Computed values

We ran optB88-vdW on trigonal GeP (space group P-3m1, no. 164) and found that its shear modulus (Hill average) is 30.71 GPa, its Young's modulus (Hill average) is 72.12 GPa, its elastic constant C11 is 131.0 GPa, its elastic constant C12 is 30.05 GPa, its elastic constant C13 is 22.28 GPa and its elastic constant C33 is 25.44 GPa. We ran DFT-PBEsol on SrNa2S2 (space group P-3m1) and found that its shear modulus (Hill average) is 23.57 GPa, its Young's modulus (Hill average) is 58.93 GPa, its elastic constant C11 is 70.80 GPa, its elastic constant C12 is 25.26 GPa and its elastic constant C13 is 25.61 GPa. When Co2PtCu2Al3 (space group Pmm2) is calculated with MACE-MPA-0 (machine-learned potential), the shear modulus (Hill average) is 52.96 GPa, the Young's modulus (Hill average) is 143.8 GPa, the Poisson's ratio (Hill average) is 0.358, the longitudinal speed of sound in a polycrystal is 5.291 km/s, the transverse speed of sound in a polycrystal is 2.488 km/s and the elastic Debye temperature is 357.9 K. When rhombohedral Cu3Co2Mo3 (space group R32, no. 155) is calculated with MACE-MPA-0 (machine-learned potential), the shear modulus (Hill average) is 66.27 GPa, the Young's modulus (Hill average) is 180.8 GPa, the elastic constant C11 is 292.0 GPa, the elastic constant C12 is 179.6 GPa, the elastic constant C13 is 188.2 GPa and the elastic constant C33 is 304.4 GPa. When Ba2PbBi2 (space group Cmc21) is calculated with PET-OMat-S (machine-learned potential), the shear modulus (Hill average) is 7.67 GPa, the Young's modulus (Hill average) is 20.33 GPa, the Poisson's ratio (Hill average) is 0.326, the longitudinal speed of sound in a polycrystal is 2.064 km/s, the transverse speed of sound in a polycrystal is 1.049 km/s and the elastic Debye temperature is 100.0 K. When trigonal BeSe (space group P-3m1, no. 164) is calculated with DFT (LDA), the shear modulus (Hill average) is 21.14 GPa, the Young's modulus (Hill average) is 53.22 GPa, the elastic constant C11 is 144.5 GPa, the elastic constant C12 is 38.93 GPa and the elastic constant C13 is 5.15 GPa. We ran PET-OMat-S (machine-learned potential) on rhombohedral GaRhV3Nb3 (space group R3, no. 146) and found that its shear modulus (Hill average) is 66.84 GPa, its Young's modulus (Hill average) is 177.8 GPa, its elastic constant C11 is 260.4 GPa, its elastic constant C12 is 129.7 GPa, its elastic constant C13 is 133.5 GPa and its elastic constant C33 is 253.5 GPa. We ran PET-OMat-S (machine-learned potential) on tetragonal Ni3PtFe2V2 (space group I4mm, no. 107) (on the lattice of Mn2Fe2PtNi3) and found that its shear modulus (Hill average) is 73.12 GPa, its Young's modulus (Hill average) is 194.0 GPa, its elastic constant C11 is 234.3 GPa, its elastic constant C12 is 126.6 GPa, its elastic constant C13 is 180.6 GPa and its elastic constant C33 is 292.8 GPa. When BaIrF6 (space group R-3m) is calculated with SevenNet-0 (machine-learned potential), the shear modulus (Hill average) is 11.91 GPa, the Young's modulus (Hill average) is 32.94 GPa, the elastic constant C11 is 57.49 GPa, the elastic constant C12 is 43.88 GPa, the elastic constant C13 is 31.89 GPa and the elastic constant C33 is 93.65 GPa. When Na2LaBiSe4 (space group P2/m) is calculated with DFT-PBEsol, the shear modulus (Hill average) is 21.16 GPa, the Young's modulus (Hill average) is 53.24 GPa, the Poisson's ratio (Hill average) is 0.258, the longitudinal speed of sound in a polycrystal is 3.453 km/s and the transverse speed of sound in a polycrystal is 1.971 km/s. We ran PET-OMAD-S (machine-learned potential) on monoclinic Cd3Ag2Au4 (space group C2/m, no. 12) and found that its shear modulus (Hill average) is 24.43 GPa, its Young's modulus (Hill average) is 68.23 GPa, its Poisson's ratio (Hill average) is 0.396, its longitudinal speed of sound in a polycrystal is 3.216 km/s, its transverse speed of sound in a polycrystal is 1.332 km/s and its elastic Debye temperature is 171.3 K. We ran PET-OMat-S (machine-learned potential) on trigonal SiNi3Ge2 (space group P3m1, no. 156) and found that its shear modulus (Hill average) is 17.93 GPa, its Young's modulus (Hill average) is 51.10 GPa, its elastic constant C11 is 165.0 GPa, its elastic constant C12 is 144.6 GPa, its elastic constant C13 is 64.74 GPa and its elastic constant C33 is 159.4 GPa. When monoclinic TiSiO4 (space group P21, no. 4) is calculated with SevenNet-0 (machine-learned potential), the shear modulus (Hill average) is 22.26 GPa, the Young's modulus (Hill average) is 43.60 GPa, the Poisson's ratio (Hill average) is -0.021, the longitudinal speed of sound in a polycrystal is 4.586 km/s, the transverse speed of sound in a polycrystal is 3.276 km/s and the elastic Debye temperature is 398.0 K. When CaGe4O9 (space group C2) is calculated with rigid-ion Morse (force field), the shear modulus (Hill average) is 45.38 GPa, the Young's modulus (Hill average) is 119.6 GPa, the Poisson's ratio (Hill average) is 0.318, the longitudinal speed of sound in a polycrystal is 6.217 km/s, the transverse speed of sound in a polycrystal is 3.212 km/s and the elastic Debye temperature is 457.7 K. When orthorhombic VTiGe2Si2 (space group F222, no. 22) is calculated with PET-OMat-S (machine-learned potential), the shear modulus (Hill average) is 103.3 GPa, the Young's modulus (Hill average) is 248.8 GPa, the Poisson's ratio (Hill average) is 0.204, the longitudinal speed of sound in a polycrystal is 6.953 km/s, the transverse speed of sound in a polycrystal is 4.240 km/s and the elastic Debye temperature is 572.3 K. When cubic Ir4N (space group Pm-3m, no. 221) is calculated with DFT-PBEsol (remark: doubtful: two programs disagree under PBEsol), the shear modulus (Hill average) is 74.85 GPa, the Young's modulus (Hill average) is 209.2 GPa, the elastic constant C11 is 531.5 GPa, the elastic constant C12 is 244.1 GPa, the Poisson's ratio (Hill average) is 0.397 and the longitudinal speed of sound in a polycrystal is 4.706 km/s. When orthorhombic Sn3HfBa6O14 (space group Amm2, no. 38) is calculated with MACE-MPA-0+D3(BJ) (machine-learned potential), the shear modulus (Hill average) is 65.16 GPa, the Young's modulus (Hill average) is 165.7 GPa, the Poisson's ratio (Hill average) is 0.272, the longitudinal speed of sound in a polycrystal is 5.466 km/s, the transverse speed of sound in a polycrystal is 3.061 km/s and the elastic Debye temperature is 404.7 K. When BaHfP2O8 (space group P-3m1) is calculated with MACE-MPA-0+D3(BJ) (machine-learned potential), the shear modulus (Hill average) is 38.76 GPa, the Young's modulus (Hill average) is 97.83 GPa, the elastic constant C11 is 158.2 GPa, the elastic constant C12 is 84.18 GPa, the elastic constant C13 is 31.88 GPa and the elastic constant C33 is 74.40 GPa. When orthorhombic Pb4PdPtSr2 (space group Amm2, no. 38) is calculated with PET-MAD-S 1.6 (machine-learned potential), the shear modulus (Hill average) is 15.25 GPa, the Young's modulus (Hill average) is 40.98 GPa, the Poisson's ratio (Hill average) is 0.344, the longitudinal speed of sound in a polycrystal is 2.530 km/s, the transverse speed of sound in a polycrystal is 1.235 km/s and the elastic Debye temperature is 137.5 K. We ran SevenNet-0 (machine-learned potential) on orthorhombic Zn2SrO3 (space group Immm, no. 71) and found that its shear modulus (Hill average) is 47.94 GPa, its Young's modulus (Hill average) is 126.3 GPa, its Poisson's ratio (Hill average) is 0.317, its longitudinal speed of sound in a polycrystal is 5.568 km/s, its transverse speed of sound in a polycrystal is 2.880 km/s and its elastic Debye temperature is 410.8 K. When hexagonal TaNaO2 (space group P63/mmc, no. 194) is calculated with MACE-MPA-0 (machine-learned potential), the shear modulus (Hill average) is 106.8 GPa, the Young's modulus (Hill average) is 265.2 GPa, the elastic constant C11 is 356.1 GPa, the elastic constant C12 is 135.9 GPa, the elastic constant C13 is 72.50 GPa and the elastic constant C33 is 288.1 GPa. We ran r²SCAN+D3(BJ) on trigonal AlGa7Te8 (space group P3m1, no. 156) and found that its shear modulus (Hill average) is 16.62 GPa, its Young's modulus (Hill average) is 40.90 GPa, its elastic constant C11 is 80.25 GPa, its elastic constant C12 is 20.39 GPa and its elastic constant C13 is 8.11 GPa. When orthorhombic SiGe (space group Pmma, no. 51) is calculated with GFN1-xTB (tight binding), the shear modulus (Hill average) is 38.82 GPa, the Young's modulus (Hill average) is 99.75 GPa, the Poisson's ratio (Hill average) is 0.285, the Vickers hardness (empirical estimate) is 5.862 GPa, the longitudinal speed of sound in a polycrystal is 5.970 km/s and the transverse speed of sound in a polycrystal is 3.275 km/s. We ran PET-OMat-S (machine-learned potential) on MoRhCo6 (space group P4/mmm) and found that its shear modulus (Hill average) is 100.9 GPa, its Young's modulus (Hill average) is 250.5 GPa, its elastic constant C11 is 240.2 GPa, its elastic constant C12 is 124.5 GPa, its elastic constant C13 is 124.8 GPa and its elastic constant C33 is 222.3 GPa.